Simulation summary

Q: What does HSE06 with 10% exact exchange give for Ru2ZrSn in Fm-3m (share: 10)?
A: The band gap calculated using HSE06 with 10% Hartree–Fock exchange is 0.07 eV.